Within MACE-MPA-0 (machine-learned potential), Hg substituting for B in zinc-blende BP in F-43m (1 in 27) is found to have a substitution energy E_sub of 3.92 eV.
Within PBE, a NiFeMn(110) slab in I4mm (6.9 Å thin film) (remark: not the ground state) is found to have an average distance from each atom to its closest neighbor of 2.407 Å, a geometric slab thickness excluding atomic radii of 5.503 Å and a minimum nearest-neighbour distance of 2.306 Å.